{"compound": "Cu1 Hg1 In1 Te3", "space_group": "C222", "method": "HSE06", "calculated band-gap energy [eV]": 0.63}
{"compound": "La6MoO12", "space_group": "R-3", "method": "r²SCAN+rVV10", "cell volume per atom [Å³/atom]": 15.8}
{"compound": "Fe3 Ga2 Mn3 (112) surface", "space_group": "P-4m2", "system": "slab: large", "method": "RPBE", "E_ads(H) from RPBE [eV]": -0.73}
{"compound": "La3 Si1", "space_group": "Pnma", "method": "r2SCAN", "cell volume per atom [Å³/atom]": 32.9}